According to HSE, Fe on Si's site in α-quartz SiO2 (P3221) (charge +1, spin 3/2, about C2 symmetry, nucleus: Fe with 4 O at 1.69 Å, part of the defect and with the most spin) has a net unpaired spin inside the atomic Voronoi polyhedron of 2.643 electrons, a l = 0 projected spin population in the atom's PAW sphere of 0.011 electrons, a p contribution to the site's PAW-sphere spin magnetisation of 0.028 electrons and an atomic d spin population ρ_d (PAW sphere) of 2.564 electrons.

According to rev-vdW-DF2, a sliding α-In2Se3 vdW bilayer (inner cation planes fourfold coordinated, initial stacking AcBbA BcCaB, final stacking AcBbA CaAbC) (0.5 GPa out-of-plane compression, bottom-to-top site notation, anions capitalized) (remark: not checked against measurements; a layer's own planes slip at some shifts, so it may keep its form only by symmetry; sensitive to the choice of valence shells) has a shear domain wall energy (Frenkel-Kontorova model) of 0.707 eV/nm, a γ_DW (tensile, Frenkel-Kontorova) of 1.277 eV/nm and a domain wall (DW) width (tensile type, Frenkel-Kontorova estimate) of 5.51 nm.